Calculated properties

crystal & space group & system & theory & remark & formation energy [eV per atom] \\
\hline
ordered W$_{0.5}$Mo$_{0.5}$Te$_{2}$ & P2$_{1}$/m, #11 & - & PET-OMat-S (machine-learned potential) & doubtful: it includes the strain energy of another functional's geometry & -0.2 \\
Hf$_{4}$Zr$_{2}$C$_{3}$N$_{3}$ & C2/m, #12 & - & r2SCAN meta-GGA & doubtful: it includes the strain energy of another functional's geometry & -1.4 \\
KRbSn2O3 & R-3m & - & DFT (PBEsol) & - & -1.5 \\
MnNiO2 & P4/mmm & - & DFT (PBE) & not the ground state & -1.0 \\
VWSi$_{4}$ & C2/m, #12 & - & MACE-MPA-0 (machine-learned potential) & - & -0.4 \\
HfTi2Fe & P4/mmm & - & DFT-LDA & - & -0.2 \\
Ca$_{2}$SnO$_{4}$ & Pbam, #55 & - & DFT (PBEsol) & - & -2.6 \\
NaLi$_{2}$H$_{3}$ & P$\bar{3}$m1, #164 & - & DFT (PBEsol) & - & -0.3 \\
Sn3Ag4In5 & Cm & - & r2SCAN meta-GGA & - & 0.0 \\
Ga4AlIn3Sb8 & P3m1 & - & DFT (PBE) & - & -0.1 \\
TaVO5 & P21/m & - & PBE+D3(BJ) & - & -2.5 \\
ordered Hf$_{0.8}$Zr$_{0.2}$Se$_{2}$ & C2/m, #12 & - & r²SCAN+D3(BJ) & - & -1.6 \\
Cs$_{3}$K$_{3}$ZnSe$_{4}$ & P6$_{3}$mc, #186 & - & PET-OMat-S (machine-learned potential) & - & -1.1 \\
ordered Ta$_{0.5}$Nb$_{0.5}$W$_{3}$Si$_{3}$Ge & Fmm2, #42 & - & DFT (PBEsol) & - & 0.0 \\
Li$_{3}$AgH$_{4}$F$_{8}$ & R$\bar{3}$m, #166 & - & DFT (PBEsol) & - & -2.1 \\
ThGeTe & I4/mmm, #139 & - & SevenNet-l3i5 (machine-learned potential) & - & -1.0 \\
Au$_{5}$Ag & C2/m, #12 & - & DFT (PBE) & doubtful: it includes the strain energy of another functional's geometry & 0.0 \\
orthorhombic FeB$_{4}$ & - & - & DFT (PBEsol) & - & -0.2 \\
Sc$_{2}$AlN$_{3}$ & Immm, #71 & - & DFT (PBE) & - & -1.6 \\
Cd$_{2}$Hg$_{3}$ZnTe$_{6}$ & Cm, #8 & - & DFT (PBE) & doubtful: it includes the strain energy of another functional's geometry & -0.3 \\
SnBiSbTe$_{4}$ & R3m, #160 & - & r2SCAN meta-GGA & doubtful: it includes the strain energy of another functional's geometry & -0.2 \\
Zr$_{5}$ScVTe$_{2}$ & Amm2, #38 & - & DFT-LDA & - & -0.5 \\
ScGaO$_{3}$ & R$\bar{3}$, #148 & - & MACE-MPA-0 (machine-learned potential) & - & -2.8 \\
SiGeN2O & Cc & - & DFT-LDA & doubtful: it includes the strain energy of another functional's geometry & -1.3 \\
B2 LuAu & Pm$\bar{3}$m, #221 & - & PET-MAD-S 1.6 (machine-learned potential) & - & -0.9 \\
ZnGeSb$_{2}$ & P$\bar{4}$m2, #115 & - & PET-OMAD-S (machine-learned potential) & doubtful: it includes the strain energy of another functional's geometry & 0.2 \\
Ba$_{2}$TiRuO$_{6}$ & P4/mmm, #123 & - & DFT-LDA & - & -2.9 \\
HfZrSe2Te2 & P2/m & sheet, 1 layer & r2SCAN meta-GGA & doubtful: it includes the strain energy of another functional's geometry & -1.3 \\
ordered YHfZr$_{1.5}$Ti$_{0.5}$ & Fmm2, #42 & - & DFT (PBE) & - & 0.1 \\
Li$_{3}$Cl$_{2}$Br & P3m1, #156 & - & DFT-LDA & doubtful: it includes the strain energy of another functional's geometry & -1.9 \\
SrAl2S4 & Cccm & - & DFT (PBE) & - & -1.5 \\
TaNb5N6 & P-62m & - & r2SCAN meta-GGA & - & -1.3 \\